DFT results

[r2SCAN] Ag2ZnSnS4 [I-42m], Cd substituting for Ag, 1 in 8: substitution energy E_sub = -0.2 eV